First-principles data

According to GGA-PBEsol, WC-type NbN (P-6m2) has a density of states N(E) averaged over approximately EF ± 0.2 eV of 0.120 states/eV per atom.
At the GGA-PBEsol level, a neutral bismuth antisite on the antimony site (BiSb) in a sheet of BiSbTe₃ (relative to the pure elements, supercell of 20 atoms) shows an E_f of -0.23 eV.
At the RPBE level, the (0 0 1) face of wolframite-type ScTaO₄ (5.1 Å thin film) (remark: doubtful: it includes the strain energy of another functional's geometry) shows an E_surf of 0.98 J/m2.
At the rSCAN level, trigonal ZrTi₂N₃ (P-3m1) shows a density of states N(E) averaged over approximately EF ± 0.4 eV of 0.378 states/eV per atom.
According to GGA-PBEsol, the (11-20) surface of CoAg (R-3m) (4.0 Å film) has an E_surf of 1.55 J/m2.
At the GGA-PBEsol level, a neutral sulfur antisite on the selenium site (SSe) in rhombohedral ordered CdS₀.₅Se₀.₅ (R3m) (relative to the pure elements, supercell of 28 atoms) shows an E_f of -0.16 eV.
According to PET-MAD-S 1.6 (machine-learned potential), Mg2AlIn (P2/m) has an elastic-constant Debye temperature TD of 310.4 K.
According to GGA-PBEsol, a (110) film of PdSn4 (about 8 Å thick, with Al for the outermost Sn) has an average nearest-neighbor distance ⟨dNN⟩ of 2.671 angstrom, a distance between the outermost atomic planes of 6.983 angstrom and a minimum distance d_min from a substitution site to any atom in the rest of the slab of 2.526 angstrom.
According to r2SCAN meta-GGA, a neutral molybdenum antisite on the tantalum site (MoTa) (next to 2 Mo and 6 Ta) in rhombohedral TaMo (R-3m) (32 atoms per supercell) has an average outward displacement of the defect's nearest neighbors of -0.028 angstrom and a displacement d_max of the most displaced host atom of 0.033 angstrom.
According to LAK, phosphorus on the silicon site (PSi) (site 3 of 11) in monoclinic GeSi₁₁ (Cm) (on 1 of 33 sublattice sites) has a calculated largest energy gap near the Fermi level of 0.782 eV and a calculated E_LUMO − E_HOMO of 0.000 eV.
According to GGA-PBEsol, the (1 1 0) face of orthorhombic Cs₂SnBr₂I₄ (Imm2) (13.2 Å thin film) has an electron affinity (EA) of 5.15 eV.
According to GGA-PBEsol, the (11-20) face of rhombohedral ordered PbS₀.₅Se₀.₅ (R-3m) (4.2 Å thin film) has an E_surf of 0.27 J/m2.
At the GGA-PBEsol level, silver on the magnesium site (AgMg) in hexagonal KMgAs (P6₃mc) (on 1 of 8 sublattice sites) shows a cell parameter a of 4.451 angstrom, a cell parameter along the c axis of 11.23 angstrom, an average distance from the dopant site to its 3 nearest neighbors of 2.568 angstrom and a change in average atomic volume of -0.781 %.
At the r2SCAN meta-GGA level, the (1 1 0) face of monoclinic Nb₄V₂C₃ (C2/m) (12.0 Å thin film) (remark: doubtful: it includes the strain energy of another functional's geometry) shows an E_surf of 3.19 J/m2.
At the MACE-MPA-0 (machine-learned potential) level, the (10-10) face of ε-TaN (P-62m) (15.0 Å thin film) shows an E_surf of 2.67 J/m2.
According to r2SCAN meta-GGA, the (0 0 1) face of scheelite-type PbWO₄ (9.0 Å thin film) has a VBM depth below vacuum of 7.32 eV.
According to GGA-PBE, monoclinic ZnSnO₃ (C2/m) has a polycrystalline shear modulus in the Voigt-Reuss-Hill approximation of 33.33 GPa, a Hill-averaged Young's modulus of 86.91 GPa, a Poisson's ratio (Hill) of 0.304, a polycrystalline longitudinal sound velocity of 4.667 km/s, a polycrystalline shear wave velocity of 2.478 km/s and an elastic-constant Debye temperature TD of 340.5 K.
At the MACE-MPA-0 (machine-learned potential) level, the (110) surface of MoGeSi (I4mm) (7.0 Å film) shows an E_surf of 1.59 J/m2.
At the r2SCAN meta-GGA level, full-Heusler LiPd₂Ge shows a V/N of 13.7 A^3/atom.
At the HSE06@PBE level, the (11-20) face of rhombohedral ordered Ge₀.₇₅Si₀.₂₅ (R3m) (H-terminated 9.9 Å slab) shows a calculated lowest direct bandgap of 1.611 eV.
According to EAM (force field), Ag2CuAl (P3m1) (remark: without LO-TO splitting) has a maximum zone-center phonon frequency (no LO-TO splitting) of 261 1/cm.
According to DFT-LDA, Pb4CdSTe4 (R3m) (remark: doubtful: it includes the strain energy of another functional's geometry) has a formation energy per atom of -0.36 eV per atom.
At the GGA-PBE level, the (1 1 0) face of cubic Ni₂AuSn (Fm-3m) (8.6 Å thin film) shows an electron work function of 4.83 eV.
According to optB88-vdW, nitrogen on the oxygen site (NO) (site 6 of 6) in monoclinic ordered W₀.₅Mo₀.₅O₃ (P2₁/m) (4.17% N-doped) has a total spin moment ms of the cell of 1 Bohr magnetons and a maximum local spin moment of 0.744 Bohr magnetons.